Computed values

Crystal & Symmetry & System & Functional & Remark & Result \\
\hline
amorphous In-Zn oxide (In:Zn = 1:1) & - & O atom (bonded to 2 In and 2 Zn; 3.24 Å from the defect) at an O vacancy (charge 0; the missing O was bonded to 2 In and 2 Zn; nearest metals In at 1.4 Å, Zn at 1.7 Å, In at 2.6 Å, Zn at 2.7 Å and Zn at 3.0 Å) & LAK on r2SCAN geometries & such values missed their lab check; a learned potential made the glass; it may ionize in a larger cell & nuclear quadrupole coupling constant C_Q of ¹⁷O 2.43 MHz \\
bare Rh(111) & - & Si atom (bonded to 2 C and 2 Cl) of intact adsorbed SiMe2Cl2, coverage 1.01 per nm² & r2SCAN on r2SCAN+rVV10 geometries & at best metastable, as a reacted form is lower & Q$_{Bader}$ of Si (ground state) 2.80 e; final-state partial charge on Si from Bader analysis, including the charge of the core hole 1.85 e; adsorbate's uptake of Bader electrons in response to core ionisation (overstates the charge transfer) 0.60 \\
gaseous GaMe2(iPr) & - & name: isopropyldimethylgallium & binary-encounter-Bethe (BEB) theory on G0W0 levels//ωB97X-D3(BJ) & not checked against measurements & electron ionization (EI) cross-section peak energy 72 eV \\
amorphous SiO$_{2}$ terminated with 2.1 OSiMe3 and 2.1 OH per nm² & - & O atom (in O2; bonded to O, and to Si of the surface) of reacted O2 (turned into CH3O2 (with CH3 from the slab, on Si)), coverage 0.69 per nm² & HSE06 ΔSCF on r2SCAN+rVV10 geometries & its lab check passed, but had no case like this; one small patch, and a learned potential made the glass; the surface is metastable, as it has a lower form; other products may be lower & binding energy E$_{b}$ of the oxygen 1s level with respect to the vacuum level of the surface without adsorbates (calibrated to one measured line) 537.70 eV; O 1s binding energy shift relative to the substrate peak 0.16 eV \\
an extra C atom in amorphous Ru72B28 & - & in one cell, at the highest saddle of the easiest endless path, with nearby atoms Ru 1.87, Ru 1.91, Ru 1.96, Ru 2.22 Å away, without zero-point energy & DFT-r2SCAN & not checked against measurements; a most stable site has a host atom moved to another place, and a lower one may have been missed; for H in metallic glasses such barriers are mostly above the measured ones; a learned potential made the glass & E$_{a}$ for diffusion 1.51 eV \\
the aqueous conversion of [Ge(C7H5O3)(OH)3(H2O)] (trigonal bipyramidal, singlet, ligand bound by 1 carboxyl O, protonated at phenolic O) to [Ge(C7H4O3)(OH)2(H2O)] (trigonal bipyramidal, singlet, ligand bound by 1 carboxyl O and 1 phenolic O) & - & balanced by liquid water; ligand, in any protonation state: salicylate & r2SCAN-D4/SMD//B3LYP-D4 with no outer waters & not checked against measurements & standard Gibbs energy change (ΔG°, 25 °C) 2.8 kJ/mol \\
Ga_Si defect near the interface of Si$_{3}$N$_{4}$ with the polar faces of GaN & - & 1.7 Å into the amorphous Si3N4 from interface 1, the Ga face, (0001), of GaN against Si3N4, at a site bonded to 4 N & DFT-HSE06 & one site in one model; one charge is only metastable; the glass itself may hold the carrier; involves a charge at which the stack's own anions bond to each other; this method missed its lab check; includes rebonding & configuration-coordinate difference ΔQ between the +1 and 0 charge states 6.6 amu^½ Å \\
3C-silicon carbide & #216 & silicon-site tungsten (W$_{\mathrm{Si}}$), net spin 1 μB at charge +1 and 2 μB at charge 0 & DD-r2SCAN & such values missed their lab check & vertical optical emission energy, conduction band to defect, charge +1 before capture 0.47 eV; E$_{opt}$ (vertical), electron photoionization to the conduction band from charge 0 1.11 eV; vertical emission energy for radiative capture of a hole by the defect in charge state 0 1.49 eV; vertical optical transition energy for hole ionization at q = +1 2.14 eV \\
adsorbate-free Y$_{2}$O$_{3}$(111) (bixbyite) & - & ligand transfer O* + BBr3 → O-BBr2* + Br*, which hands Br to a top Y atom (originally bonded to 5 O), 1.94 nm² cell & ωB97M-V//r2SCAN+rVV10 & not checked against measurements; the ligand ends on another atom & reaction energy from the separated reactants to the product, at the best site found -4.62 eV \\
orthorhombic Hf$_{0.5}$Zr$_{0.5}$O$_{2}$ sandwiched between two TiN(111) electrodes with 5.6 extra O/nm² & - & Zr atom (bonded to 7 O at 2.00 to 2.53 Å and 1 N at 2.39 Å; bonded to the added N; 2.8 Å into the orthorhombic Hf0.5Zr0.5O2 from the electrode's outer plane that the polarization points away from) at interstitial N (1.4 Å outside the electrode's outer plane that the polarization points away from) in a stack & LAK ΔSCF on r2SCAN geometries & atoms' shifts narrowly missed their lab check; one small model of the interface; the oxide has a head-to-head domain wall; includes a wider rearrangement of the stack; atoms move off their sites; a final state screened by an electron from the metal, up to 1 eV under the poorly screened one; the oxide's binding energies are probably too high & ΔE$_{B}$(Zr 3d) relative to ZrF$_{4}$ vapor (solid referred to the Fermi level, vapor to the vacuum level) -9.28 eV \\
a 2-atom Pt cluster on W(110), with half a layer of O in threefold hollows (2×1) & - & lowest form found, unreacted with the surface & r2SCAN+rVV10 & this method missed its lab check; rests on an intact structure that is metastable against reacting with the surface & cluster binding energy per atom vs. separated adatoms on the surface (positive = bound) 0.06 eV; binding energy of one atom to the rest of the adsorbed cluster, relative to an isolated adatom (positive if bound) 0.12 eV; energy per metal atom referenced to the bulk phase of the metal 0.25 eV; cluster binding energy per atom with respect to atoms in vacuum (> 0 if bound) 5.86 eV \\
gaseous Hf(CH3O)(NH2)3 & - & - & ωB97X-D3(BJ) & - & μ$_{tot}$ 0.53 D \\